Computed values

With r2SCAN+U, we obtain for Ca2MnRhO6 (space group P21/m) (at 600 K) a lattice thermal conductivity κL in the a direction of 3.3 W/(m K), a κL along b of 3.8 W/(m K) and a c-axis lattice thermal conductivity of 3.5 W/(m K).